Calculated properties

* La4Ni3O8 [I4/mmm]: PBEsol+U electronic permittivity 6.75, ionic permittivity 20.7, refractive index 2.60, birefringence 0.367, reflectance below the gap 0.197, electronic polarisability 32.0 Å³ per formula unit